Simulation summary

At the PBEsol + Landauer transport level, the fcc Ir(111) / 7 atomic planes of Ta-terminated WC-type TaN(0001) / fcc Ir(111) junction (stack listed bottom to top, 16:13:16 surface unit cells, maximum strain 1.8%, twist between close-packed rows of successive crystals 14° then 14°, leads twinned) (remark: the same calculation in r2SCAN missed its lab check on sharp joins of pure metals; an idealized interface) shows an AR of 45.6 fΩ m², a 1 − T̄ (T̄ = mean electron transmission probability) of 98.9 % and a Landauer–Büttiker conductance per unit area of 0.02170 ×10¹⁵ S/m².
At the HSE06-D3(BJ)//r2SCAN+rVV10 level, the reaction O-SiH2I* + O3 → O-SiHI(OOOH)* (oxidant's insertion; following O-H* + SiH2I2 → O-SiH2I* + HI; the grafted Si is bonded to one O of the surface) on α-cristobalite SiO2(101) surface with a single-silanol density of 4.9 nm⁻² (1.63 nm² supercell) (remark: not checked against measurements) shows an adsorption energy before reaction (negative if bound) of -0.16 eV and an energy of reaction, from isolated reactants to product of -3.79 eV.
According to optB88-vdW//r2SCAN+rVV10, the reaction MoCl5 → MoCl4* + Cl* at a full inhibitor layer of 3-hexyne (bound by hexyne + H* → C6H11*; 2.5 per nm²) on amorphous HfO2 with 6.7 OH per 100 Å² of surface (surface cell area 1.19 nm²) (remark: not checked against measurements; in the adsorbed product the ligand only bridges to the surface; includes a rearrangement of the surface; one patch of a glass that a learned potential made) has an E(adsorbed products) − E(separated reactants) of -1.61 eV.
According to HSE06 on r2SCAN geometries, an O atom (bonded to 4 In; 3.57 Å from the defect) at an O vacancy (charge +2; the missing O was bonded to 3 In; nearest metals In at 2.1 Å, In at 2.5 Å, In at 3.3 Å, In at 3.4 Å and In at 3.5 Å) in glassy In2O3 (remark: such values missed their lab check; a learned potential made the glass; includes a lasting rearrangement of the glass) has a C_Q (e²qQ/h) of ¹⁷O of 1.67 MHz.
According to DD-r2SCAN, the Cl-vacancy pair (Cl_O–V_O) in monoclinic zirconium(IV) oxide (space group P21/c) (most favourable atomic arrangement for each defect charge) (remark: the supercell may bias an open shell's anisotropy; not checked against measurements) has a lowest eigenvalue of the elastic dipole tensor in charge state +2, with the Fermi level at the VBM (positive for lattice expansion) of -1.7 eV, an elastic dipole tensor, middle principal component, q = +2, EF at VBM, positive if the defect expands the lattice of 4.4 eV and a maximum principal elastic dipole, charge +2, EF − E_VBM = 0 (positive for expansion) of 15.2 eV.
According to r2SCAN+rVV10, wurtzite GaN with Mg on 16.7% of the cation sites and Zr on 16.7% of the cation sites ((0001) film at +2% biaxial strain, one quasi-random Ga32Mg8Zr8N48 cell, single domain) has a frozen-ion piezoelectric stress coefficient e33 of -0.69 C/m2, an e33, ionic part of 3.12 C/m2 and a frozen-ion elastic constant C33 of 356 GPa.
According to HSE06 on r2SCAN+rVV10 geometries, AlN (wurtzite), In content 16.7% of cation sites ((0001) layer under equibiaxial strain of -3%, one Al40In8N48 special quasi-random cell, domain-wall-free polarity inversion through the h-BN-like layered structure) (remark: not checked against measurements) has a polarization reversal barrier of 710.7 meV per formula unit.
At the r2SCAN with a full core hole level, an O atom (neighbours Ga at 1.80 Å (which has 4 O), Zn at 1.87 Å (4 O), Zn at 1.97 Å (4 O)) in a-InGaZnO4 (low density, 5.53 g/cc) (sample 1, generated by quenching, no defect introduced, smeared by 1 eV, energy axis anchored to the peak position measured for ZnO) (remark: not checked against measurements; a learned potential made the glass) shows an O K-edge σ_abs at peak 1 of 2 of 1.18 Mb and a σ_peak (O K-edge, 2nd of 2 peaks) of 0.48 Mb.
According to CCSD(T)//PBE0-D3(BJ), the gas-phase reaction IrF4 → IrF3 + F (remark: not checked against measurements; the program warned about an electronic state) has a bond dissociation energy at 298 K (as an enthalpy) of 374.6 kJ mol⁻¹.
At the ωB97M-V//r2SCAN+rVV10 level, the reaction Mg(C5H5)2(g) → MgC5H5* + C5H5* (dissociative adsorption; MgC5H5 goes to the As atom and C5H5 to the Ga atom) at two bonded surface atoms (bare Ga and bare As) on clean (110)-oriented GaAs surface (1.35 nm² supercell) (remark: not checked against measurements) shows an adsorption energy before reaction (negative if bound) of -0.88 eV and an energy of reaction, from isolated reactants to product of -0.77 eV.
At the r2SCAN+rVV10 level, H2S adsorbed on bare TiN(111), ending in Ti (coverage 1.08 per nm², reacted: split into S (on Ti) and 2 × H (on Ti), 2 S-H bonds opened) (remark: this method missed its lab check; the slab's magnetism is unchecked; the slab's magnetism is probably much exaggerated; other products may be lower) shows a reaction energy for chemisorption from the gas, with reaction at the surface (negative = exothermic) of -6.46 eV.
At the r2SCAN+rVV10 level, SiH2Me2 adsorbed on hydroxylated α-Al2O3(0001), with 15.3 bridging OH per nm² (coverage 0.73 per nm², intact) shows a closest nonbonded H···H contact between adsorbate and surface of 1.91 Å.
At the PBEsol ΔSCF on r2SCAN+rVV10 geometries level, an F atom (bonded to Si of the surface; one of 2 alike) of reacted SF4 (split into F2S (on Si) and 2 × F (on Si)) on silicon (100) surface in the 2×1 reconstruction with one hydrogen atom bonded to each dimer atom (surface coverage 0.85 nm⁻²) (remark: not checked against measurements; other products may be lower) shows a ΔBE(F 1s) relative to the site-averaged value for F bonded to S in gas-phase SF4 of -3.70 eV.
According to LDA, a rutile TiO2 supercell (8 formula units) with 1 Hf substituting for Ti (single-domain C2/m phase at 0 K, (001) thin film with -2% in-plane biaxial strain, axes as in undistorted rutile, a ≤ b, strain held fixed) (remark: the same calculation in r2SCAN+rVV10 missed its lab check; undoped rutile TiO2 comes out much too soft) has a lowest principal static k-value of 105, an intermediate principal static dielectric constant of 195 and a largest principal static dielectric constant of 305.
At the RPBE//rev-vdW-DF2 level, CHOH surface species on a NbSi2(10-12) slab with silicon termination (remark: the same calculation in rev-vdW-DF2 missed its lab check; the surface itself rearranges) shows a reaction energy to form it from the gases CH4, H2O and H2 of 2.23 eV.
According to RPBE, a 6-atom Co cluster on bare θ-TaN(0001), ending in Ta (unreacted with the surface) (remark: the same calculation in r2SCAN+rVV10 missed its lab check) has an energy of the heaped or upright form less the flat-lying form of 1.61 eV.